low-density a-InGaZnO4 model with ρ = 5.53 g·cm⁻³, Ga atom (bonded to 4 O; 3.95 Å from the defect) at an O vacancy (charge +2; the missing O was bonded to 1 Ga and 3 Zn; nearest metals Ga at 2.3 Å, Zn at 2.6 Å, Zn at 3.1 Å, Zn at 3.5 Å and Ga at 3.6 Å); HSE06 on r2SCAN geometries (remark: such values missed their lab check; a learned potential made the glass); C_Q(⁷¹Ga) 27.7 MHz